First-principles data

- an N vacancy with added O near the interface of SiO2 on Si3N4, 0.7 Å into the amorphous Si3N4 from interface 1: HSE06 (remark: one site in one model; a metastable level; this method missed its lab check) transition level above valence band of amorphous Si3N4 (+1/0) 3.44 eV, transition level above valence band of amorphous Si3N4 (0/-1) 3.12 eV